Simulation summary

r2SCAN+rVV10 run on amorphous SiO2 with one OH group to six Si (modelled as Si36O75H6), reaction Si-O + H2S → Si-SH + H-O of one molecule with one Si-O bond, at one 1.59 Å bond picked as typical, with the attacked Si bonded to 4 O, and the leaving O to 2 Si at an angle of 172° to the bond, at the transition state (remark: the glass is a bond-switching model; the attacked bond doesn't fully break) finished: partial-Hessian imaginary frequency (remaining host atoms fixed) = 82 cm-1, distance of the departing oxygen atom from the attacked silicon atom = 1.81 Å, Si–S distance (attacked atom to the molecule's S) = 2.50 Å, distance between the attacking molecule's sulfur and the transferring hydrogen = 1.94 Å, interatomic distance between the departing O and the migrating H = 1.04 Å
r2SCAN+rVV10 run on phosphorus-doped oxide (PSG) with 1 P per 8 Si (Si32P4O74 cell), reaction P-O + HBr → P-Br + H-O of one molecule with one P-O bond, at one 1.58 Å bond picked for a low transition state and for a low product, with the attacked P bonded to 4 O, and the leaving O to 1 P and 1 Si at an angle of 143° to the bond, at the transition state (remark: the glass is a bond-switching model; other bonds change too; the highest of 2 saddles; a higher saddle may lie on the way) finished: partial-Hessian imaginary frequency (remaining host atoms fixed) = 113 cm-1, distance of the departing oxygen atom from the attacked phosphorus atom = 2.20 Å, P–Br distance (attacked atom to the molecule's Br) = 2.20 Å, distance between the attacking molecule's bromine and the transferring hydrogen = 3.79 Å, interatomic distance between the departing O and the migrating H = 1.57 Å